Simulation summary

DFT-r2SCAN run on Nb₂Rh₃Pt₃ (Pmmm) finished: ε2^inter(0.5 eV) = 38, ε2^inter(0.75 eV) = 55, ε2^inter(1 eV) = 42, ε2^inter(1.25 eV) = 34, ε2^inter(1.5 eV) = 36, ε2^inter(2 eV) = 40
DFT-r2SCAN run on TbCoSn (Pnma) finished: Tb 5d PDOS at EF (states/eV/Tb atom) = 0.54, Co 3d PDOS at EF (states/eV/Co atom) = 0.67, Sn 5s PDOS at EF (states/eV/Sn atom) = 0.010, Sn 5p PDOS at EF (states/eV/Sn atom) = 0.18
DFT-r2SCAN run on Mg₂Ni₃Zn (P6₃/mmc) finished: spectral position of the reflectivity minimum = 440 nm, R_min at the reflectivity dip = 43 %
r2SCAN+rVV10 run on K₂TlUSe₄ (P2/m) finished: zz component of the Tl electric-field-gradient tensor in its principal axis system = -4.93 ×10²¹ V/m², EFG asymmetry parameter η at the Tl site = 0.73
DFT-HSE06 run on HfMoO4 (C2/m) finished: calculated min. direct gap = 1.78 eV
DFT-r2SCAN run on MgCd₃O₄ (Pmmm) finished: bandgap pressure coefficient αP = 13.2 meV/GPa, calculated dE_g/d ln V = -2.00 eV, calculated dE_g^dir/d ln V = -2.15 eV, K = 151 GPa
DFT-r2SCAN run on ZrFePt₂ (P4/mmm) finished: density of electronic states at εF = 0.37 per eV per atom
DFT-r2SCAN run on Ba₂RhTiO₆ (Fm-3m) finished: bare plasma frequency ωpl = 1.95 eV, r.m.s. Fermi speed = 2.34 ×10⁵ m/s, ρ0 × λ = 31.2 ×10⁻¹⁶ Ω m², charge-current spin polarization Pj = -100 %
r2SCAN+U shifted to the HSE06 gap run on CaCr₂(P₂O₇)₂ (P1) finished: refractive index at 589 nm at 49° to the c axis = 1.72, refractive index at 589 nm in a direction 50° from the a axis = 1.74, refractive index n at 26° from [010] (λ = 589 nm) = 1.75
DFT-r2SCAN run on Li₃Mg₂TaO₆ (C2/m) finished: conduction-band density-of-states effective mass = 2.0 m0, effective density of states for electrons at T = 300 K = 6.9e+19 cm^-3, energy separation between the two lowest conduction bands = 0.28 eV, hole effective mass = 2.0 m0, hole DOS mass mdh = 6.0 m0, effective density of states in the valence band at 300 K = 3.7e+20 cm^-3
GW (G₀W₀@r2SCAN) run on BaC₂O₄·H₂O (C2/m) finished: calculated electronic band gap = 6.7 eV
DFT-r2SCAN run on Rb₂MoO₂F₄ (Cmc2₁) finished: number of electrons in occupied 2p states per F atom = 5.6, occupied F 2p band centre relative to the VBM = -2.22 eV
DFT-r2SCAN run on Ti₄GeC₂S (P-6m2) finished: volume-normalized absorption cross section of a small nanosphere in water (400–700 nm) = 16 μm²/μm³, volume-normalized absorption cross section of a small nanosphere in water (700–1350 nm) = 5.1 μm²/μm³
DFT-r2SCAN run on SmPd2Ge2 (I4/mmm) (remark: metallic, and in good metals electrons carry most of the heat) finished: electronic part of the thermal conductivity at 300 K derived from the electrical resistivity via the W–F law = 36 W m⁻¹ K⁻¹, B/G ratio = 2.79, longitudinal elastic wave velocity (vl) = 4.45 km/s, transverse acoustic velocity = 2.19 km/s, mean sound velocity vm = 2.46 km/s, Debye temperature TD = 277 K, minimum lattice thermal conductivity κ_min = 0.70 W m⁻¹ K⁻¹
DFT-r2SCAN run on TlSn₂SbO₈ (Cmmm), Sn-119 Mossbauer data finished: Sn IS vs. CaSnO₃ or SnO₂ = 0.07 mm/s, Mössbauer quadrupole splitting of tin = -0.60 mm/s, zz component of the Sn electric-field-gradient tensor in its principal axis system = 6.97 ×10²¹ V/m², EFG asymmetry parameter η at the Sn site = 0.48
DFT-r2SCAN run on ScAg₄Sn (P6/mmm) finished: number of electrons in occupied 5p states per Sn atom = 3.3, tin 5p band centre (filled states only, Fermi level at zero) = -2.76 eV
DFT-r2SCAN run on La₆PdAu (I4/mmm) finished: reflectance (λ = 450 nm) = 65 %, reflectance (λ = 550 nm) = 69 %, reflectance (λ = 633 nm) = 73 %, reflectance (λ = 650 nm) = 73 %
r2SCAN+rVV10 run on Cs₃Y₂BiSe₆ (C2/m) finished: ΔHf = -1.7 eV atom⁻¹
DFT-r2SCAN run on Pr₂Zn₅Sn (Cmcm) finished: average Bader volume of Pr = 21.9 Å^3, average Bader volume of Zn = 18.3 Å^3, average Bader volume of Sn = 31.8 Å^3
DFT-r2SCAN run on BaAgPb₂F₈ (P-1) finished: energy offset ΔE to the next same-spin valence band = 0.17 eV
DFT-r2SCAN run on Ti₅NbC₃ (C2/m) finished: ε2^inter(0.5 eV) = 28, ε2^inter(0.75 eV) = 23, ε2^inter(1 eV) = 23, ε2^inter(1.25 eV) = 21, ε2^inter(1.5 eV) = 18, ε2^inter(2 eV) = 15
DFT-r2SCAN run on YSc₃Au₂ (Pmc2₁) finished: maximum ρλ over the transport axes = 47.4 ×10⁻¹⁶ Ω m²
DFT-r2SCAN run on MgTiCoPt (F-43m) finished: ε1 at 633 nm = 11, optical dielectric constant (imaginary part, 633 nm) = 27
DFT-r2SCAN run on LaCu₂Ag (R-3m) finished: La 5d PDOS at EF (states/eV/La atom) = 1.52, La 4f PDOS at EF (states/eV/La atom) = 0.10, Cu 3d PDOS at EF (states/eV/Cu atom) = 0.10, Ag 4d PDOS at EF (states/eV/Ag atom) = 0.059
DFT-r2SCAN run on La2Rh2In (Immm) finished: ε2^inter(3 eV) = 18, ε2^inter(5 eV) = 6.4
DFT-r2SCAN run on Ca₃Zn₃Al (C2/m) finished: spectral extent of optical hyperbolicity = 0.00 eV, average imaginary part of the interband relative permittivity (800–2500 nm) = 42
r2SCAN+rVV10 run on W2MoTe2S4 (P-6m2) finished: mean atomic volume = 21 Å3/atom
r2SCAN+rVV10 run on Bi₃As (Pmm2) finished: zz component of the As electric-field-gradient tensor in its principal axis system = 4.29 ×10²¹ V/m², EFG asymmetry parameter η at the As site = 0.54, absolute value of eQV_zz/h at the arsenic nucleus = 32.3 MHz, highest ν_NQR(As) = 16.9 MHz
r2SCAN+rVV10 run on Sr₂Ca₂Bi₂O (I4/mmm) finished: ΔHf = -1.8 eV atom⁻¹
DFT-r2SCAN run on Mg2Ir2Ge (P4/mbm) finished: average net Bader charge per Mg atom = 1.61 e, average net Bader charge per Ir atom = -1.70 e, average net Bader charge per Ge atom = 0.19 e
DFT-r2SCAN run on Na₄NpS₅ (I4/m) finished: calculated electronic band gap = 0.8 eV
r2SCAN shifted to the HSE06 gap run on Sr₃U₄N₉ (R3) finished: real part of the refractive index at 589 nm with the electric field perpendicular to c = 3.10, refractive index along the c axis at 589 nm = 3.22